{"compound": "NbC", "space_group": "P63/mmc", "system": "(10-10)-oriented surface, 12.8-Å-thick slab", "measured": "bulk NbC (phase not stated): band gap = 0 eV (a metal, no gap)", "method": "DFT (PBEsol)", "computed band gap Eg [eV]": 0.0}
{"compound": "Co2Pd", "space_group": "P-3m1", "system": "(11-20) surface, 5.3 Å film", "method": "DFT-LDA", "computed band gap Eg [eV]": 0.0}
{"compound": "hexagonal CrSi2", "measured": "band gap = 0.35 eV (C40 hexagonal, indirect)", "method": "BLYP", "computed band gap Eg [eV]": 0.4}
{"compound": "NiCu6", "system": "(001)-oriented film, ~8 Å thick ({311} of the parent cubic lattice), outermost Cu replaced by Ru", "method": "WC", "computed band gap Eg [eV]": 0.0}